First-principles data

NO adsorbed on Mo(110) precovered with 2.3 acac per nm² (1.75 nm² cell, acac: acetylacetonate) was studied in rev-vdW-DF2 (remark: this method missed its lab check on clean surfaces; the layer has a lower arrangement that the search missed), where its adsorption energy (negative values indicate binding) equals -3.63 eV.